Calculations on ordered Cd₀.₇₅Zn₀.₂₅S (Cm) with RPBE+SOC yield a calculated bandgap energy of 1.5 eV.